Computed values

Crystal; Symmetry; Case; Functional; Calculated electronic band gap [eV]; expt.
CaAu₂Si₂; Fmmm, No. 69; -; LDA; 0.0; -
Pu; Fddd, No. 70; (010) slab, 12.4 Å film; HSE06; 0.0; bulk Pu (γ, orthorhombic, Fddd): band gap 0 eV (metallic, no gap)
TiPd₄Ni₃Ge₄; P4̄2m, No. 111; (001) slab, 12.8 Å film; HSE06; 0.0; -
Ta₅Co; C2/m, No. 12; (100) slab, 14.4 Å film; HSE12s; 0.0; -
FePd₈CuNi; Cm, No. 8; -; r2SCAN+rVV10; 0.0; -
Pd₂Ag₇; P3̄1m, No. 162; (101̄0) slab, 12.8 Å film; HSE06; 0.0; -
Co₃Al; P6̄m2, No. 187; -; PBEsol+DMFT; 0.0; -
BaLaSb; I4/mmm, No. 139; -; r2SCAN+SOC; 0.0; -
Ru₄FeGa₅; P4/mmm, No. 123; (110) slab, 8.4 Å film; HSE03; 0.0; -
Cs₂WO₂F₄; C2/m, No. 12; (010) slab, 9.2 Å film; HISS; 4.9; -
TiAs2-type HfSb₂; -; (010) slab, 3.7 Å film; HSE06; 0.0; -
SnAs; R3m, No. 160; nanosheet, 3 layers; rMS-RPBEl; 0.3; -
La₅NS₄; R3̄m, No. 166; -; HISS; 0.0; -
Rh₄InSe₈; F4̄3m, No. 216; -; BEEF-vdW; 0.0; -
Pd₄Au₃Al; I4/mmm, No. 139; (100) slab, 10.2 Å film; PBEsol; 0.0; -
CsAgBr2; -; (100) film, about 10 Å thick, with Cu for the outermost Ag; HSE06; 3.4; -